{"compound": "Fe₃Y", "space_group": "R-3m", "method": "r²SCANh", "formation energy [eV per atom]": 0.05}